DFT results

When a F–Ga defect pair (FO–GaHf) in ordered Hf0.5Zr0.5O2 (space group Pc) (ordered alloy) is calculated with r2SCAN (remark: the host may rearrange around F_O–Ga_Hf(-2)), the E(0/2−) - E_VBM is 4.19 eV. We ran r2SCAN+U on a (110)-oriented surface of V2NiO6 (space group C2/c) (terminated by O (out of VO2), with VO (out of VO2) and O beneath) and found that its out-of-plane displacement of outer oxygen atoms (positive away from the slab centre) is -0.09 Å.